Calculated properties

Q: What does GGA-PBEsol give for GaIn$_{3}$PSb$_{3}$ in Pm?
A: The lowest optical phonon frequency at Γ (imaginary shown as negative) is 26.32 cm-1.

Task: estimate the PET-OMat-S (machine-learned potential) result for Zn$_{4}$MgSe$_{3}$Te$_{2}$ in R3m (under biaxial strain of +2% in the (0001) plane, other dimensions fixed).
Answer: lowest optical phonon frequency at Γ (imaginary shown as negative) 32.57 cm-1

Q: What does TM give for In$_{3}$NAsSb in P3m1 (-1% axial strain in the [1$\bar{1}$00] direction)?
A: The electronic DOS in a window of about ±0.2 eV centered on the Fermi energy is 0.174 states/eV per atom.

Task: estimate the HSE06 result for CuNi$_{4}$La in F$\bar{4}$3m (remark: without LO-TO splitting).
Answer: top zone-centre optical mode 295 cm-1

Task: estimate the PET-OMat-S (machine-learned potential) result for SrCaAu2Ag2 in C2/m.
Answer: cell volume per atom 25.0 Å³/atom

Task: estimate the vdW-DF-cx result for SnAg$_{2}$MgS$_{4}$ in I$\bar{4}$.
Answer: m$_{e}$* 0.15 m_0

Task: estimate the DD-RSH-CAM result for MoSeTe in Pm.
Answer: calculated E$_{g}$ (direct) 1.558 eV

Task: estimate the r2SCAN+D3(BJ)-ATM result for TaLiS$_{3}$ in R3c.
Answer: cell volume per atom 18.8 Å³/atom

Q: What does HSE12 give for α-PdTi (biaxial ε$_{∥}$ = +1.2%, (100) plane)?
A: The calculated VBM–CBM gap is 0.00 eV.

Task: estimate the HSE06 result for HfTi4MoN6 in P4/mmm.
Answer: calculated VBM–CBM gap 0.00 eV

Q: What does PET-OMat-S (machine-learned potential) give for ZnIn$_{2}$Hf in I$\bar{4}$m2 (remark: without LO-TO splitting)?
A: The top zone-centre optical mode is 168 cm-1.

Task: estimate the GGA-PBEsol result for Heusler-type Mn$_{3}$Si (-3.6% strain along the [001] axis, no transverse cell relaxation).
Answer: total magnetic moment per atom 0.31 μ_B/atom

Q: What does rigid-ion Morse (force field) give for NiBa$_{3}$O$_{4}$ in R$\bar{3}$c (-1.2% axial strain in the [11$\bar{2}$0] direction)?
A: The energy relative to the unstrained structure is 0.784 meV per atom and the uniaxial stress (+ tensile, − compressive) is -1.124 GPa.

Task: estimate the PET-OMat-S (machine-learned potential) result for W$_{2}$MoN$_{6}$ in C222 (1.5 GPa).
Answer: cell volume per atom 20.8 Å³/atom

Q: What does HSE06 give for Al$_{3}$Ga$_{3}$InAs$_{7}$ in R3m?
A: The calculated E$_{g}$ (direct) is 1.097 eV.

Q: What does HSE06 give for Ir$_{5}$Re in Cmmm (under biaxial strain of +3% in the (001) plane, other dimensions fixed)?
A: The electronic DOS in a window of about ±0.2 eV centered on the Fermi energy is 0.605 states/eV per atom, the energy relative to the unstrained structure is 67.26 meV per atom and the ⟨σ$_{∥}$⟩ (tension positive) is 23.50 GPa.